First-principles data

| formula | symmetry | system | method | result |
|---|---|---|---|---|
| zircon (ZrSiO₄) | - | Ca-for-Zr substitution | DD-RSH-CAM | distance from the Ca atom to its nearest neighbour, O (charge 0) 2.18 Å; displacement of the Ca atom from the lattice site (charge 0) 0.21 Å; distance from the Ca atom to its nearest neighbour, O (charge -1) 2.19 Å; displacement of the Ca atom from the lattice site (charge -1) 0.10 Å; distance from the Ca atom to its nearest neighbour, O (charge -2) 2.27 Å; displacement of the Ca atom from the lattice site (charge -2) 0.00 Å |
| wurtzite beryllium oxide | P6₃mc, No. 186 | Ca-for-Be substitution | r2SCAN meta-GGA | distance from the Ca atom to its nearest neighbour, O (charge +1) 2.04 Å; displacement of the Ca atom from the lattice site (charge +1) 0.16 Å; distance from the Ca atom to its nearest neighbour, O (charge 0) 2.05 Å; displacement of the Ca atom from the lattice site (charge 0) 0.04 Å; distance from the Ca atom to its nearest neighbour, O (charge -2) 2.06 Å; displacement of the Ca atom from the lattice site (charge -2) 0.16 Å |